Simulation summary

Within DD-PBE0 on HSE06 geometries, the complex formed by an O self-interstitial and H at an interstitial site in alpha-Al<sub>2</sub>O<sub>3</sub> in R-3c, rhombohedral (charge 0, spin 1/2, about C1 symmetry, nucleus: Al with 6 O at 1.84 to 2.06 Å, 1.89 Å from the atom with the most spin) (remark: this charge is never the stable one; the isotropic part lacks core polarization) is found to have a ²⁷Al Fermi contact coupling A<sub>iso</sub> of -13.5 MHz and a b(²⁷Al) = (A<sub>∥</sub> − A<sub>iso</sub>)/2 of 0.81 MHz.

Within r2SCAN on HSE06 geometries, Cl incorporated on the N sublattice in AlN (charge +1, spin 1/2, about Cs symmetry, nucleus: Al with 3 N at 1.85 to 1.87 Å, 1 Cl at 2.46 Å and 2 Al at 2.59 to 2.60 Å, with the most spin) (remark: the isotropic part lacks core polarization) is found to have a ²⁷Al Fermi contact coupling A<sub>iso</sub> of 285 MHz and a b(²⁷Al) = (A<sub>∥</sub> − A<sub>iso</sub>)/2 of 34.1 MHz.